Calculated properties

The initial uptake of tricarbonyl(trimethylenemethane)ruthenium after the inhibitor butanethiol (100 Pa; a full layer wherever it stays) on disordered RuO2 layer on Ru(0001), with 3.8 OH per nm² (a model of ruthenium's native oxide) versus amorphous SiO2 with 4.1 OH per nm² (at 10 Pa precursor) was studied in transition-state theory on r2SCAN+rVV10 (no better than guessing on published processes) (remark: this method missed its lab check on sticking probabilities; first steps on ideal surfaces, not a film's selectivity; one patch of a glass that a learned potential made; the reference surface relaxed to a lower form; the slab has a lower form; this approach missed its lab check on selectivity; uptake on oxidised Ru may be too low), where its log10 of the uptake rate on oxidised Ru over that on SiO2 (150 °C) equals -14.1.
Within DFT-HSE06, a Ti_i center in cubic BAs in F-43m (remark: a lower state may be missing; less sure for a partly filled d or f shell; this method missed its lab check) is found to have a transition level above valence band (+1/0) of 1.30 eV, a transition level below conduction band (+1/0) of 0.53 eV, a transition level above valence band (0/-1) of 1.67 eV and a transition level below conduction band (0/-1) of 0.16 eV.
Within DFT-HSE06, a W_Mo center in 3R-MoS2 in R3m (remark: a further charge may be stable) is found to have an only stable charge of 0.00 e.
A surface O atom (bonded to 3 Mo, and to Hf of the adsorbate; 0.2 Å above the adsorbate-free surface's top heavy atom; one of 2 alike) beside reacted HfCp2Me2 (split into C11H13Hf (on O) and CH3 (on Mo)) on Mo(110)-(2×1) with 0.5 ML of O in threefold hollow sites (surface concentration Γ = 0.89 nm⁻²) was studied in r2SCAN ΔSCF on r2SCAN+rVV10 geometries (remark: its lab check passed, but had no case like this; other products may be lower), where its core-level O 1s binding energy (from the Fermi level, calibrated to one measured line) equals 530.52 eV.
Within transition-state theory on r2SCAN+rVV10, the etch step (*Si)2(*SiCl)GeCl + HCl(g) → (*Si)(*SiCl)GeCl2 + *SiH (HCl breaking the Ge-Si back bond; Ge in place of the reacting Si atom) on silicon (100)-(2×1) with a single chlorine on each dimer atom (1.18 nm² surface cell) (remark: this method missed its lab check on barriers; a lower path may exist) is found to have a log10 of the rate of crossing the barrier in s⁻¹ (from the gas at 1 Torr, per free site, 25 °C) of -22.6, a log10 of the rate of crossing the barrier in s⁻¹ (from the gas at 1 Torr, per free site, 250 °C) of -11.7, a log10 of the rate of crossing the barrier in s⁻¹ (from the gas at 1 Torr, per free site, 600 °C) of -5.8, a log10 of the rate constant of crossing the barrier in s⁻¹ (from the adsorbed state, 25 °C) of -16.4 and a log10 of the rate constant of crossing the barrier in s⁻¹ (from the adsorbed state, 250 °C) of -4.5.
wurtzite ZnO with Li on 8.33% of the cation sites and Sc on 8.33% of the cation sites (stress-free, one quasi-random Zn40Li4Sc4O48 cell, single domain) was studied in DFT-HSE06 (remark: the same calculation in r2SCAN+rVV10 missed its lab check), where its piezoelectric constant d33 equals 14.4 pm/V, its piezoelectric constant d31 equals -6.2 pm/V, its piezoelectric constant d15 equals -9.0 pm/V and its piezoelectric constant d33,f of a clamped film (along c) equals 7.33 pm/V.
One H atom captured by the Al monovacancy in Al1 Ni3 in Pm-3m (H-Ni coordination number 5, one Ni leaves its site to form the antisite Ni_Al) was studied in r2SCAN+rVV10 on rescaled r2SCAN geometries (remark: not checked against measurements; run without spin, though r2SCAN would give the crystal moments; run without spin, though it lies lower with spin), where its binding energy of interstitial H to the vacancy (positive if they attract, without zero-point energy) equals 0.18 eV and its binding energy of interstitial H to the vacancy (positive if they attract, with zero-point energy from r2SCAN) equals 0.18 eV.
Within HSE06-D3(BJ)//r2SCAN+rVV10, the reaction MoO2Br2 → MoO2Br* + Br* on a-WO3 surface (4.1 OH nm⁻²) representing the native oxide of tungsten (1.46 nm² supercell) (remark: not checked against measurements; a structure isn't fully relaxed; one patch of a glass that a learned potential made) is found to have a reaction energy (from the separated reactants to the adsorbed products) of -0.68 eV.
Within DFT-r2SCAN, vacant In site near the boundary between non-crystalline Al2O3 and non-crystalline In3GaZn2O8 (within non-crystalline In3GaZn2O8, 2.3 Å from interface no. 1) (remark: one site in one model; a metastable level in HSE06; the glass itself may hold the carrier; includes a wider rearrangement of the stack; the same calculation in HSE06 missed its lab check) is found to have a transition level above valence band of amorphous In3GaZn2O8 (-1/-2) of 0.99 eV and a transition level above valence band of amorphous In3GaZn2O8 (-2/-3) of 0.98 eV.
the non-polar Pbcn phase of HfO2 with 6.25% of the cations replaced by Gd and 6.25% by Nb (unstressed, disorder represented by a single Hf28Gd2Nb2O64 quasirandom cell) was studied in DFT-r2SCAN (remark: not checked against measurements; 4f levels left out), where its calculated band gap (counting any defect levels) equals 4.02 eV.
Within r2SCAN with HSE06 band edges, interstitial Mg in zinc-blende GaP in F-43m (in the growth that favours it most, with chemical potentials relative to the elements of -0.67 eV for Mg) (remark: a lower state may be missing; not checked against measurements) is found to have a formation energy with Fermi level at valence band top (charge +2) of 0.36 eV, a formation energy with Fermi level at valence band top (charge +1) of 2.46 eV, a formation energy with Fermi level at valence band top (charge 0) of 3.83 eV and a formation energy with Fermi level in mid gap of 2.62 eV.
Within r2SCAN+rVV10//rev-vdW-DF2, the surface reaction HCO_ads → CH_ads + O_ads on single-crystal Ru(10-11) (remark: not checked against measurements) is found to have a reaction energy (each species adsorbed separately) of -1.44 eV.
The Frank partial of interstitial type in InP in F-43m (Burgers vector 1/3⟨111⟩, line along ⟨110⟩, fault plane (111), lowest core structure found, dipole array with cores 21 Å apart) was studied in HSE06 on r2SCAN geometries (remark: not checked against measurements; the cell has little or no gap, so it may not be converged), where its line energy (core, elastic and stacking fault parts, mean of the In and P cores) equals 0.878 eV/Å.
Within detailed balance with unit sticking on rev-vdW-DF2, the SiH3N(C(CH3)(NCH3))(CH3) adsorbate on Co–Si-terminated CoSi(100) (remark: this method missed its lab check on binding energies; some starts fell apart, so it may be short-lived) is found to have a log10 of the desorption rate constant in s⁻¹ (200 °C) of -8.0, a log10 of the desorption rate constant in s⁻¹ (300 °C) of -3.0 and a log10 of the desorption rate constant in s⁻¹ (400 °C) of 0.4.
the reaction Cu(P(CH3)3)* → Cu* + P(CH3)3* on Al-terminated θ-CuAl2(001) was studied in rev-vdW-DF2 (remark: this method puts whole depositions too far uphill; the surface itself rearranges), where its reaction energy (each species adsorbed separately) equals 0.51 eV.
Within rev-vdW-DF2, an adlayer of Cp on W(110) (surface cell area 1.14 nm²) (remark: a forced packing, past saturation) is found to have a work function (4.4 per nm²) of 3.71 eV and a mean Bader charge per adsorbate (4.4 per nm²) of -0.91 e.
Within PBEsol ΔSCF on r2SCAN+rVV10 geometries, an O atom (in C2H4O; bonded to C, and to Si of the surface) of reacted MeCHO (turned into C2H5O2 (with OH from the slab, on Si)) on SiO2(101) (α-cristobalite, single SiOH: 4.9 nm⁻²) (surface concentration Γ = 0.61 nm⁻²) (remark: its lab check passed, but had no case like this; other products may be lower) is found to have a core-level O 1s binding energy (from the vacuum level of the adsorbate-free surface, calibrated to one measured line) of 537.91 eV and a core-level O 1s binding-energy shift (relative to the substrate's own line) of -0.04 eV.
interstitial H2 in a-InGaZnO with In:Ga:Zn = 2:1:1 was studied in DFT-HSE06 (remark: a learned potential made the glass; not checked against measurements), where its standard deviation over sites beside voids of the lowest single-hop barrier (charge 0, from H2 to one H on metal and a hydroxyl) equals 0.18 eV and its standard deviation over sites beside voids of the lowest single-hop barrier (charge 0, H2 moves to another place) equals 0.32 eV.
the gas-phase DEA reaction NbF3 + e⁻ → NbF2 + F⁻ was studied in r2SCAN-D4//ωB97X-D3(BJ) (remark: not checked against measurements; a ground state's spin is unsure), where its thermochemical threshold energy at 0 K equals 2.46 eV.
An O atom (of a hydroxyl; neighbours Ga at 1.88 Å (which has 4 O), Ga at 1.99 Å (5 O); H at 0.983 Å; 0.98 Å from the defect) at interstitial H (charge +1; as a hydroxyl; nearest metals Ga at 2.4 Å, Ga at 2.5 Å, Ga at 2.7 Å, Ga at 3.1 Å and Ga at 3.3 Å) in non-crystalline Ga2O3 (1 eV broadening applied, energy calibrant: measured ZnO peak) was studied in r2SCAN with half a core hole (remark: such values missed their lab check; a learned potential made the glass; includes a lasting rearrangement of the glass), where its onset of the O K-edge absorption (where the cross-section reaches 0.25 Mb) equals 534.42 eV, its centroid of the O K-edge absorption (over 528 to 548 eV) equals 540.57 eV, its peak energy of the O K-edge absorption (1st of 3 peaks) equals 536.8 eV, its peak energy of the O K-edge absorption (2nd of 3 peaks) equals 540.2 eV and its peak energy of the O K-edge absorption (3rd of 3 peaks) equals 542.4 eV.
Randomly distributed substitutional Si on Ti sites in Si1 Ti1 in Pnma (c = 12.0/100 per lattice site, or 24% relative to Ti sites only, static ions, directional average) was studied in LDA + Kubo-Greenwood on PBEsol geometries (remark: not checked against measurements; may be somewhat high, as the method gives the perfect crystal a resistivity too; the host has few or slow carriers, so it may be off severalfold; the lattice partly rebuilt itself on relaxing), where its residual resistivity equals 169 μΩ cm and its residual resistivity per defect concentration equals 14 μΩ cm per % of sites.
Within PBEsol on r2SCAN+rVV10 geometries, Al-doped rutile TiO2 with 2 Al replacing Ti and 1 O vacancy per 8 formula units ((001) layer lattice-matched by strain to RuO2, lowest in energy of the arrangements tried, Cm space group, parent rutile cell axes with a ≤ b) (remark: not checked against measurements) is found to have a mean Born effective charge of Al along a of 3.45 e, a mean Born effective charge of Al along b of 3.45 e, a mean Born effective charge of Al along c of 3.49 e, a mean Born effective charge of Ti along a of 5.34 e, a mean Born effective charge of Ti along b of 5.34 e and a mean Born effective charge of Ti along c of 6.38 e.
The etch step *ZnF2 + *O + HF(g) + H2O(g) → *ZnF2-F + *O-H + H2O(g) (HF splitting its H-F bond over ZnF2 and O, with H2O as the proton's relay) on fluorinated wurtzite ZnO(0001), with 5.6 bridging F per nm² (1.08 nm² surface cell) was studied in RPBE//r2SCAN+rVV10 (remark: not checked against measurements; a higher saddle may lie on the way; the barrier may be largely the molecule's release from another site; the polar slab has an unscreened field), where its activation barrier (from the adsorbed state) equals 1.41 eV and its transition-state energy (relative to the separated reactants) equals 0.27 eV.
Within DD-PBE0 on HSE06 geometries, a V_O center in rutile TiO2 (charge +1, spin 1/2, about Cs symmetry, nucleus: Ti with 5 O at 1.75 to 1.98 Å, 2.84 Å from the atom with the most spin) (remark: not checked against measurements; the defect's images may have set the spin's place; its structure isn't quite that of the measured centre) is found to have a quadrupole coupling eQVzz/h of ⁴⁷Ti of 48.5 MHz.